First-principles data

bare Ru(0001) surface relative to amorphous HfO2 with 6.7 OH nm⁻², initial uptake of tricarbonyl(trimethylenemethane)ruthenium after the inhibitor bis(dimethylamino)dimethylsilane (100 Pa; a full layer wherever it stays), precursor pressure at the surface 10 Pa / transition-state theory on optB88-vdW//r2SCAN+rVV10 (no better than guessing on published processes) (remark: r2SCAN+rVV10 missed its lab check on sticking probabilities; first steps on ideal surfaces, not a film's selectivity; one patch of a glass that a learned potential made; this approach missed its lab check on selectivity; uptake on HfO2 may be too high; uptake on Ru(0001) may be too high) / log10 of the uptake rate ratio of Ru(0001) to HfO2 at 150 °C: 8.8 / log10 of the uptake rate ratio of Ru(0001) to HfO2 at 250 °C: 6.9 / log10 of the uptake rate ratio of Ru(0001) to HfO2 at 350 °C: 5.7
Ca-doped m-HfO2 (P21/c), 3.12 cat% Ca, with 1.56% compensating O vacancies, 0 GPa, Hf31CaO63 quasirandom supercell, single configuration / r²SCAN (remark: not checked against measurements) / energy relative to the polar orthorhombic Pca2_1 phase: -55.5 meV per formula unit